crystal & space group & theory & bulk modulus B [GPa] \\
\hline
InP3O9 & Cc & r2SCAN & 47.1 \\